Q: What does rev-vdW-DF2//r2SCAN+rVV10 give for the reaction [C4H9S]* + MoO2Cl2 → Cl* + [C4H9S]MoO2Cl at a full inhibitor layer of butanethiol (bound by BuSH → C4H9S* + H*; 0.7 per nm²) on dried amorphous SiO2, with strained, exposed Si and 1.4 free OH per nm² (1.45 nm² cell) (remark: not checked against measurements; one patch of a glass that a learned potential made; the slab has a lower form)?
A: The transition-state energy relative to the separated reactants is 0.41 eV, the barrier height measured from the adsorbed state is 0.94 eV, the E(adsorbed products) − E(separated reactants) is -0.52 eV and the energy of the separated products relative to the separated reactants is 0.17 eV.

Task: estimate the optB88-vdW//r2SCAN+rVV10 result for the reaction Ru(EtCp)2 → C14H17Ru* + H* (by C-H scission; Ru(EtCp)2 = bis(ethylcyclopentadienyl)ruthenium) at a full inhibitor layer of chlorotrimethylsilane (bound by SiMe3Cl → SiC3H8Cl* + ½ H2; 1.9 per nm²), less one molecule per cell, on bare Ru(0001) (1.57 nm² cell) (remark: not checked against measurements; an unconfirmed saddle; the inhibitors move aside, over an unknown barrier; the reference layer relaxed to a lower form).
Answer: transition-state energy relative to the separated reactants -0.88 eV, barrier height measured from the adsorbed state 0.58 eV and change in transition-state energy on inhibition, inhibited minus uninhibited, most favourable site on each surface 0.80 eV